Task: estimate the RPBE//rev-vdW-DF2 result for the reaction Mo((CH3)3CNH)N* → Mo((CH3)3CN)N* + H* on Mo/N-terminated β-Mo2N(001).
Answer: ETS − EIS, with the adsorbed reactant as initial state 1.09 eV

Q: What does ωB97M-V//r²SCAN+rVV10 give for the ligand transfer F* + HCOOH → HCOO* + HF, which hands HCOO to a top Hf atom (originally bonded to 5 F and 3 O) on F-terminated m-HfO₂(1̄11) (18.3 F nm⁻²) (cell area 1.31 nm²) (remark: not checked against measurements; the starting site has a lower form; the surface is metastable, as it has a lower form)?
A: The binding energy of the reactant on the surface before reaction (negative if bound) is -1.28 eV, the final-state energy before desorption, relative to the separated reactants is -0.05 eV and the reaction energy with the surface in its lowest-energy configuration found, separated reactants to separated products is -0.35 eV.

Q: What does transition-state theory on optB88-vdW//r²SCAN+rVV10 give for tricarbonyl(2,3-dimethylbutadiene)ruthenium adsorbed on a full inhibitor layer of butylphosphonic acid (bound by BuPO3H2 → PC4H10O3* + ½ H2; 5.6 per nm²) on bare TiN(100) (1.78 nm² cell, gas at 10 Pa) (remark: not checked against measurements; with estimated vibrations)?
A: The log10 θeq of the intact molecule at 250 °C, neglecting reactions is -9.5.

Task: estimate the optB88-vdW//r²SCAN+rVV10 result for (2,4-dimethylpentadienyl)(ethylcyclopentadienyl)ruthenium adsorbed on a full inhibitor layer of (dimethylamino)trimethylsilane (bound by SiMe3(NMe2) → SiC5H14N* + ½ H2; 1.9 per nm²) on bare Ru(0001) surface (supercell area of 1.57 nm²) (remark: not checked against measurements).
Answer: molecular E_ads, negative for exothermic adsorption -0.84 eV